First-principles data

When perovskite SrHfO3:Zn,Ta (1 Zn_Hf + 2 Ta_Hf per 8 f.u.) (most stable of the configurations tested, unstressed P-1 structure) is calculated with DFT-PBEsol (remark: not checked against measurements), the softest optical mode frequency at Γ (40 atoms per cell, LO-TO splitting not included) is 62 cm⁻¹ and the maximum optical phonon frequency at Γ (40-atom cell, LO–TO splitting neglected) is 827 cm⁻¹.
When a free-standing 1.38 nm thick (010) film of PdSi (Pnma) (8 atomic layers) is calculated with PBEsol + non-self-consistent spin-orbit coupling on rescaled r2SCAN geometries, the N(EF) is 0.316 states/(eV atom).
When the reactant complex of the gas-phase reaction Hf(MeCp)2(CH3)2 + SiF(OH)(OSiH3)2 → Hf(OSiF(OSiH3)2)(MeCp)(CH3)2 + MeCpH (singlet; second reactant: a molecular model of a silanol beside a fluoride; surface modeled: silica; MeCpH: 1-methylcyclopentadiene) is calculated with r2SCAN-D4//ωB97X-D3(BJ) (remark: not checked against measurements), the H − H(separated reactants) at 298 K is -32.6 kJ mol⁻¹.
We ran r2SCAN+rVV10 on rescaled PBEsol geometries on the step running along the [1-12] direction on the (110) facet of Ir (Fm-3m) (no reconstruction, monolayer-high, from the (11 9 -1) vicinal surface with 11.1 Å wide terraces) (remark: rough, as it depends on the slab's thickness; such dipoles came out smaller than the few measured ones) and found that its step dipole moment per repeat unit (positive when it reduces the work function) is -0.030 D.
When SiMe4 adsorbed on bare bixbyite Y2O3(111) (non-dissociative adsorption, θ = 0.52 nm⁻²) is calculated with r2SCAN+rVV10 (remark: not checked against measurements), the adsorption energy, defined as E(adsorbate/surface) − E(surface) − E(free adsorbate) is -0.80 eV.
When a defect pair of Mg substituting for Hf and interstitial H in monoclinic HfO2 (μ_tot(q = -2) = 1 μB, μ_tot(q = -3) = 0 μB, q = -2 in a metastable atomic configuration) is calculated with DFT (r2SCAN) (remark: one charge is never the lowest (negative U); the pair isn't bound at some charges; one vibration describes it poorly; the host also self-traps holes; such values missed their lab check), the luminescence band width at 0 K for capture of a hole by the defect with charge -3 is 0.47 eV.
When the gas-phase EI fragmentation pathway TiF4(CO) + e⁻ → TiF3(CO) + F⁺ + 2e⁻ is calculated with CCSD(T)//ωB97X-D3(BJ) (remark: not checked against measurements), the thermochemical onset at 0 K is 22.94 eV.
When the etch step (*Ge)Si(OH)3 + HF(g) → *GeH + SiF(OH)3(g) (HF breaking the last Si-Ge back bond) on H-terminated Ge(111) (one H per surface Ge atom) (periodic slab with a lateral area of 1.25 nm²) is calculated with RPBE//r2SCAN+rVV10 (remark: r2SCAN+rVV10 missed its lab check on barriers), the Ea (from the adsorbed state) is 1.60 eV, the ETS (relative to separated reactants) is 1.35 eV and the ΔE‡_rev (adsorbed products → TS) is 2.49 eV.
We ran PBEsol on HSE06 geometries on a defect pair of Be substituting for Ga and O substituting for As in cubic GaAs (charge -1, spin 1/2, about Cs symmetry, nucleus: As with 4 Ga at 2.46 Å, 6.21 Å from the atom with the most spin, mean of 2 alike) (remark: this charge is never the stable one; rough, as it's sensitive to the k-mesh; the sign means little, as η is near 1) and found that its CQ(⁷⁵As) is -7.64 MHz.
We ran r2SCAN on r2SCAN+rVV10 geometries on a surface O atom (bonded to H and Zr, and to Hf of the adsorbate; 0.9 Å above the adsorbate-free surface's top heavy atom) beside intact adsorbed HfCp2Cl2 on hydroxylated (-111) face of monoclinic-phase ZrO2 bearing 4.5 bridging OH groups per square nanometer (θ = 0.75 nm⁻²) (remark: partly dissociated, with a bond stretched by over 18%; at best metastable, as a reacted form is lower; a bond of the surface opens) and found that its ground-state partial charge on O from Bader analysis is -1.33 e and its Bader charge on core-ionised O, counting the hole's positive charge is -0.87 e.
When the band of the O-H stretch of weakly hydrogen-bonded OH bonded to Si (the higher in wavenumber of 2 such; 2 modes per cell) at the reacting site before the step Hf-O-H* + ZrCl4 → Hf-O-ZrCl3* + HCl (earlier: HfCl4 binds at O-H and loses Cl as HCl, then H2O replaces the grafted group's Cl with OH, releasing HCl (three times)) on low-cristobalite SiO2(101) (single-silanol coverage: 4.9 nm⁻²) (lateral cell size 1.6 nm²) is calculated with r2SCAN+rVV10 (remark: such values missed their lab check in r2SCAN+rVV10), the ν̃_harm of the band's lowest-wavenumber component is 3747 cm⁻¹, the highest harmonic frequency in the band is 3777 cm⁻¹, the harmonic vibrational wavenumber for light polarised along the surface normal is 3750 cm⁻¹ and the harmonic frequency ω as probed by a surface-parallel IR field is 3763 cm⁻¹.
When a C atom (in C5H7O2; bonded to H and 2 C) of reacted acetylacetone (enol) (split into C5H7O2 (on Sn) and H (on O)) on bare rutile SnO2(110) (coverage 0.78 per nm²) is calculated with PBEsol ΔSCF on r2SCAN+rVV10 geometries (remark: its lab check passed, but had no case like this; other products may be lower), the C 1s binding energy (referenced to the vacuum level of the adsorbate-free surface, calibrated to one measured line) is 290.12 eV.
We ran CCSD(T) with measured sublimation enthalpies on the reaction 2 MoOCl4(g) + B2H6(g) → Mo(s) + MoO2Cl2(g) + 2 BCl3(g) + 3 H2(g) and found that its ΔH_298K for the reaction is -3.95 eV.
When a defect pair of Ge substituting for Si and P substituting for Si in β-Si3N4 (total magnetization (μB): 0 for q = +1, 1 for q = 0) is calculated with DD-r2SCAN (remark: one charge is never the lowest (negative U); such barriers missed their lab check, and real ones can be far lower), the electron capture barrier from Marcus theory (initial charge state +1) is 0.02 eV and the Marcus activation energy for hole capture by the defect in charge state 0 is 2.46 eV.
We ran r2SCAN ΔSCF on r2SCAN+rVV10 geometries on a C atom (in C5HF6O2, which has no bond to the surface; bonded to O and 2 C; one of 2 alike) of reacted hexafluoroacetylacetone (enol) (split into C5HF6O2 (with no bond to the surface) and H (on O)) on GaN(0001), with OH on three in four of the top Ga atoms and H2O on the rest (coverage 0.95 per nm²) (remark: not checked against measurements; the slab has an unscreened polarization field; the surface is metastable, as it has a lower form; other products may be lower) and found that its initial-state part of the C 1s shift (relative to C bonded to O and 2 C in gaseous Hhfac, a mean over 2 such atoms) is -1.05 eV.
We ran DD-r2SCAN on a W-site vacancy in tungstenite (WS2) (P6_3/mmc) (total magnetization (μB): 2 for q = -2, 1 for q = -3) (remark: the spin is unsure; an unsure charge correction) and found that its mass-weighted displacement ΔQ between charge states -2 and -3 is 1.38 amu^½ Å and its largest shift in atomic position between the relaxed -2 and -3 charge states is 0.05 Å.
When N2H4* → NH2NH* + H* on Ru(0001) with 3.1 nm⁻² of preadsorbed N,N'-dimethylacetamidinate (1.59 nm² cell, Me-amd: N,N'-dimethylacetamidinate) is calculated with r2SCAN+rVV10//rev-vdW-DF2 (remark: the same calculation in rev-vdW-DF2 missed its lab check on clean surfaces' barriers; any barrier to entering the layer is left out), the transition-state energy referenced to the vapor-phase reactant is -0.04 eV.
We ran DFT (r2SCAN) on a Zn atom (bonded to 4 O; 3.75 Å from the defect) at an O vacancy holding two H (charge +2; as one H on metal and a hydroxyl; the missing O was bonded to 2 In and 1 Ga; nearest metals Ga at 1.8 Å, In at 2.3 Å, In at 2.4 Å, Zn at 3.4 Å and Zn at 3.7 Å) in amorphous oxide with a metal composition of In:Ga:Zn = 5:1:6 (remark: such values missed their lab check; a learned potential made the glass) and found that its ⁶⁷Zn quadrupole coupling C_Q (eQV_zz/h) is 20.1 MHz and its asymmetry parameter of the nuclear quadrupole interaction is 0.85.
We ran LAK on r2SCAN geometries on a Zn atom (bonded to 4 O; 3.43 Å from the defect) at an O vacancy (charge 0; the missing O was bonded to 2 In and 2 Zn; nearest metals Zn at 1.6 Å, In at 1.9 Å, In at 2.4 Å, Zn at 2.6 Å and Ga at 3.3 Å) in amorphous oxide with a metal composition of In:Ga:Zn = 1:1:2 (remark: such values missed their lab check; a learned potential made the glass) and found that its ⁶⁷Zn quadrupole coupling C_Q (eQV_zz/h) is -23.9 MHz.
We ran DFT (r2SCAN) on a Zn atom (bonded to 4 O; 3.09 Å from the defect) at an O vacancy holding one H (charge +1; as H on metal; the missing O was bonded to 4 Zn; nearest metals Zn at 1.9 Å, Zn at 2.0 Å, Zn at 2.1 Å, Zn at 3.1 Å and Zn at 3.1 Å) in amorphous In-Zn oxide (In:Zn = 1:5) (remark: such values missed their lab check; a learned potential made the glass) and found that its ⁶⁷Zn quadrupole coupling C_Q (eQV_zz/h) is 31.4 MHz and its asymmetry parameter of the nuclear quadrupole interaction is 0.34.
We ran ωB97X-D3(BJ) on the homogeneous gas-phase protolytic reaction between Si(OCH3)3(OH) and H2O producing Si(OCH3)2(OH)2 and CH3OH and found that its 298 K reaction entropy at 1 bar is 13.3 J/(mol K) and its ΔZPE_rxn is 4.3 kJ mol⁻¹.
When Cl on O's site next to F on O's site in α-Al2O3 (R-3c) (charge +1, spin 1/2, about C1 symmetry, nucleus: O with 4 Al at 1.83 to 2.04 Å, 2.04 Å from the atom with the most spin) is calculated with hybrid DFT (HSE06) (remark: this charge is never the stable one), the ¹⁷O A_iso is -131 MHz, the ¹⁷O anisotropic hfi parameter (A∥ − a)/2 is -10.6 MHz, the nuclear quadrupole coupling constant of ¹⁷O is 3.10 MHz, the nuclear quadrupole coupling asymmetry η is 0.44, the site spin magnetisation (Voronoi-cell integration) is 0.086 electrons and the s-projected spin magnetization within the atom's PAW sphere is 0.014 electrons.
When an O atom (bonded to 3 In at 2.08 to 2.15 Å) in amorphous oxide of In and Ga in the atomic ratio 1:2 (defect-free, melt-quenched sample 3) is calculated with DFT (r2SCAN) (remark: such values missed their lab check; a learned potential made the glass), the NQCC C_Q for ¹⁷O is 5.01 MHz and the asymmetry parameter of the nuclear quadrupole interaction is 0.28.
When the reaction S-S + H2O → S-OH + H-S of one molecule with one S-S bond in amorphous GeS2 (at one 2.06 Å bond picked for a low transition state, with the attacked S bonded to 1 S and 1 Ge, and the leaving S to 1 S and 1 Ge at an angle of 106° to the bond) is calculated with r2SCAN+rVV10 (remark: this method missed its lab check on reaction energies; a learned potential made the glass), the change in Gibbs free energy on reaction at 1 bar per gaseous species and 25 °C is 1.23 eV, the change in Gibbs free energy on reaction at 1 bar per gaseous species and 400 °C is 1.83 eV and the change in Gibbs free energy on reaction at 1 bar per gaseous species and 900 °C is 2.57 eV.